Computed values

According to one-shot HSE06 on r2SCAN+rVV10 orbitals and geometries, a freestanding rutile-type TiO2 (P42/mnm) nanosheet with (110) faces and a thickness of 6 cation layers (2×1 cell, bare faces, 2 aluminum in place of titanium and 1 oxygen vacancy per 38 Å² cell, dopants in the middle layers) (remark: not checked against measurements) has a solution energy (taking up corundum and giving off rutile TiO2) of 0.906 eV per Al.
At the one-shot HSE06 on r2SCAN+rVV10 orbitals and geometries level, a slab model of the tetragonal ZrO2 (101) surface (P42/nmc, free-standing, 6 cation layers) (indexed on a 3.6 × 3.6 × 5.2 Å cell, with 2 H2O taken up on each face, doped with 1 Al for Zr and 1 interstitial H per 45 Å² cell, dopants in the second cation layer) (remark: not checked against measurements) shows a solution energy (taking up corundum and H2O and giving off monoclinic ZrO2) of 0.613 eV per Al.
At the PBEsol on r2SCAN+rVV10 geometries level, a freestanding HfO2 membrane with (-111) faces and 6 cation layers, derived from the monoclinic P21/c polymorph (with 2 H2O taken up on each face, doped with 1 Al for Hf and 1 interstitial H per 44 Å² cell, dopants in the second cation layer) (remark: not checked against measurements) shows a solution energy (taking up corundum and H2O and giving off monoclinic HfO2) of 0.896 eV per Al.